{"compound": "Mg2GeZn2O5", "space_group": "R3m", "method": "PW91", "enthalpy of formation [eV/atom]": -1.78}